Calculated properties

compound  symmetry  system  theory  remark  result
Al4SSe2Te  P3m1  Bi substituting for Se (site 2 of 2), 1-in-8 replacement  PBEsol+D3  doubtful  M_tot per cell 0.394 μ_B; maximum site-projected spin moment 0.190 μ_B
MgO4Zn3  P3m1  neutral Zn vacancy (site 1 of 3), 32-atom host supercell  WC  doubtful: the moment doesn't fit the electron count, so bands are partly filled on this k-mesh  M_tot per cell 1.751 μ_B; maximum site-projected spin moment 0.225 μ_B
GeSi2O6  C2  Al substituting for Si, 12.5% Al  PBE  -  M_tot per cell 1 μ_B; maximum site-projected spin moment 0.121 μ_B
GaInO3  R32  neutral Ga vacancy, 40-atom host supercell  PBEsol  -  M_tot per cell 2.999 μ_B; maximum site-projected spin moment 0.279 μ_B
GeSi3O8  Cmmm  Ag substituting for Si (site 1 of 2), 1 in 6  revTPSS  doubtful  M_tot per cell 0.500 μ_B; maximum site-projected spin moment 0.184 μ_B
KNaSe  F-43m  P substituting for Se, 1-in-8 replacement  r2SCAN  -  M_tot per cell 1 μ_B
S3SeSnZr  P3m1  P substituting for S (site 2 of 3), 1-in-12 replacement  LDA  doubtful  M_tot per cell 0.000 μ_B; maximum site-projected spin moment 0.000 μ_B
CdO3Zn2  P63mc  neutral Zn vacancy (site 1 of 2), 48-atom host supercell  PBE+rVV10L  doubtful: the moment doesn't fit the electron count, so bands are partly filled on this k-mesh  M_tot per cell 1.722 μ_B; maximum site-projected spin moment 0.275 μ_B
GaIn3N4  P3m1  neutral In vacancy (site 1 of 3), 32-atom host supercell  PBE  doubtful: the moment doesn't fit the electron count, so bands are partly filled on this k-mesh  M_tot per cell 1.977 μ_B; maximum site-projected spin moment 0.533 μ_B
H2MnO2  C2/m  Cu substituting for Mn, 1-in-6 replacement  rev-vdW-DF2  -  M_tot per cell 4 μ_B; maximum site-projected spin moment 4.458 μ_B
PbSi6Sn  R3m  neutral Pb vacancy, 32-atom host supercell  PBE  doubtful  M_tot per cell 0.363 μ_B; maximum site-projected spin moment 0.013 μ_B
Ge5N8Si  Pm  Bi substituting for Ge (site 5 of 5), 1-in-10 replacement  LDA  doubtful  M_tot per cell 0.132 μ_B; maximum site-projected spin moment 0.029 μ_B
AsHgK4P  R3m  Ge substituting for As, 1-in-4 replacement  PBEsol  -  M_tot per cell 1 μ_B; maximum site-projected spin moment 0.122 μ_B
alpha-silicon nitride  -  S substituting for N (site 4 of 4), 1-in-16 replacement  HSE06  doubtful  M_tot per cell 0.500 μ_B; maximum site-projected spin moment 0.039 μ_B
MoO6W  P4mm  vanadium substituting for Mo, 1-in-4 replacement  PBE+U  doubtful  M_tot per cell 0.030 μ_B; maximum site-projected spin moment 0.002 μ_B
CdMnS2  R3m  In substituting for Mn, In doping level: 25%  revPBE  -  M_tot per cell 14.09 μ_B; maximum site-projected spin moment 4.436 μ_B
vacancy-ordered double perovskite cesium hexaiodostannate  -  neutral Sn antisite on the I site, 36-atom host supercell  HSE06  doubtful  M_tot per cell 1 μ_B
Al3BN4  P-42m  neutral Al vacancy (site 2 of 2), biaxially strained by +2.4% in the (001) plane, cell of 32 atoms  PBE  -  M_tot per cell 3 μ_B; maximum site-projected spin moment 0.530 μ_B
Ba4O10PtTi2  Cmce  neutral H at an interstitial site, 34-atom host supercell  PBE  -  M_tot per cell 1 μ_B; maximum site-projected spin moment 0.524 μ_B
F2HIn  P4/mmm  O substituting for F, O doping level: 25%  SCAN  -  M_tot per cell 1 μ_B; maximum site-projected spin moment 0.550 μ_B
Al2In3P5  Cm  neutral Al vacancy (site 2 of 2), 30-atom host supercell  PBE+D3  doubtful: the moment doesn't fit the electron count, so bands are partly filled on this k-mesh  M_tot per cell 1.305 μ_B; maximum site-projected spin moment 0.435 μ_B
Hf3O8Zr  P-42m  neutral Hf vacancy (site 2 of 2), 24-atom host supercell  r2SCAN  -  M_tot per cell 4 μ_B; maximum site-projected spin moment 0.674 μ_B
Cd4HgS5  Cm  Cl substituting for S (site 3 of 5), 1-in-15 replacement  HSE06  doubtful  M_tot per cell 0.000 μ_B; maximum site-projected spin moment 0.000 μ_B
Mg2SnSiN4  I-4  In substituting for Si, 1 in 4  LAK  -  M_tot per cell 1 μ_B; maximum site-projected spin moment 0.137 μ_B
KNa2AsO4  I-42m  Si substituting for As, 1 in 4  SCAN  -  M_tot per cell 1 μ_B; maximum site-projected spin moment 0.215 μ_B
monoclinic gallium(III) oxide  -  N substituting for O (site 3 of 3), 1-in-18 replacement  PBE+D3  -  M_tot per cell 1 μ_B; maximum site-projected spin moment 0.300 μ_B
Al3AsPSb  P3m1  neutral Sb vacancy, 24-atom host supercell  TPSS  doubtful  M_tot per cell 1 μ_B
AlAsInP  Pm  Sn substituting for As (site 2 of 3), 1-in-6 replacement  PBE0  doubtful  M_tot per cell 0.250 μ_B; maximum site-projected spin moment 0.080 μ_B
C5Si4Sn  P3m1  neutral C vacancy (site 3 of 5), 30-atom host supercell  PBE  doubtful  M_tot per cell 0.320 μ_B; maximum site-projected spin moment 0.039 μ_B
Br3CsV  P63/mmc  neutral vanadium vacancy, 30-atom host supercell  PBE  not the ground state  M_tot per cell 13 μ_B; maximum site-projected spin moment 2.681 μ_B
Mg4Se3Te  P-43m  Cl substituting for Se, 1-in-12 replacement  TPSS  doubtful: the moment doesn't fit the electron count, so bands are partly filled on this k-mesh  M_tot per cell 0.750 μ_B; maximum site-projected spin moment 0.015 μ_B
AlGa2In2P5  Cm  Pb substituting for In (site 1 of 2), 1-in-6 replacement  PBE  doubtful  M_tot per cell 0.361 μ_B; maximum site-projected spin moment 0.083 μ_B